Q: What does vdW-DF-cx give for H2 Pd1 Sr1 (space group R-3m) (on the lattice of BaPdH2)?
A: The lowest optical phonon at the zone centre (negative if imaginary) is 72.73 cm⁻¹.